First-principles data

## Cd2AsCl (space group I-42d)
PBEsol+D3 results
remark: without LO-TO splitting
top zone-centre optical mode: 271 1/cm

## TiO2(H)
r2SCAN meta-GGA results
remark: without LO-TO splitting
top zone-centre optical mode: 848 1/cm
measured: TiO2 (rutile, P42/mnm): highest zone-centre phonon = 826 cm⁻¹ (Raman-active B2g mode)